Computed values

| crystal | symmetry | system | method | remark | result |
|---|---|---|---|---|---|
| Ag₂HgSiO₄ | Pmn2₁ | - | r²SCAN | no self-trapped carrier was found | E_ST (electron) 0.00 eV |
| FeVSbO₆ | P4₂nm | - | r2SCAN+U | - | V/N 10.6 Å3/atom |
| cesium calcium bromide Cs₂CaBr₄ | I4/mmm | - | r²SCAN | - | ΔE_f -2.20 eV/atom |
| silver palladium telluride AgPd₅Te₈ | F4̄3m | (111) surface, another termination | r²SCAN | - | surface energy γ 0.42 J m⁻² |
| (110)-oriented chalcopyrite MgGeAs₂ surface | - | - | the study of adsorption in HSE06+D4 (starting from r2SCAN+rVV10's structures) | - | energy of adsorption of hydrogen from D4-corrected HSE06 0.04 eV |
| Cu8V7MoO32 | P1 | - | r2SCAN+U+rVV10 | - | shear elastic modulus 44 GPa; Young's modulus (Y) 113 GPa |
| barium tantalum oxide BaTa₂O₆ | Pbam | - | the study of doping limits (r2SCAN, against HSE06's band edges) | - | E_F − E_V at the p-type doping limit 1.09 eV; n-type doping limit below the conduction band minimum -0.27 eV |
| Ba-Ni-Ga compound Ba₂Ni₂Ga | R3̄m | - | optB86b-vdW | - | ΔE_f -0.27 eV/atom |
| gallium lead antimonide GaPb₂Sb | I4̄2d | (211) surface | r2SCAN+rVV10 | - | surface energy γ 0.53 J m⁻² |
| zirconium aluminum germanide Zr₂AlGe | P2₁/m | (010) surface | r²SCAN | - | surface energy γ 1.87 J m⁻² |
| Cs3EuCu4(SO4)8 | P1 | - | r2SCAN+U | - | magnetization M 0.29 Bohr magnetons per atom |
| Ho₂TeSe₂ | Fddd | - | HSE | 4f levels left out | theoretical E_g (direct) 1.33 eV; theoretical band gap including spin-orbit coupling 1.19 eV |
| yttrium copper silicide Y₂CuSi | Amm2 | - | LDA | - | crystal density 5.39 g/cc; decomposition energy (negative if stable) 25 meV/atom; DOS at the Fermi level 0.89 per eV per atom |
| AuAsN₂ | I4̄2d | - | r²SCAN | - | theoretical bandgap 0.00 eV |
| promethium mercury selenide Pm₄HgSe₃ | I4/mmm | - | r2SCAN+rVV10 | - | equilibrium crystal shape (ECS) elongation 1.02; equilibrium morphology flatness 1; area-averaged γ of the equilibrium crystal shape (ECS) 0.85 J m⁻²; formation energy E_f of 5 nm NPs -1.568 eV/atom |
| hafnium nitride Hf₅N₄ | R3̄m | Fᵢ | r²SCAN | - | E_bind (single F interstitial) 2.94 eV; relaxation volume of one F interstitial 9.2 Å^3; M_tot(host cell + one F atom) − M_tot(host cell) 0.00 μ_B |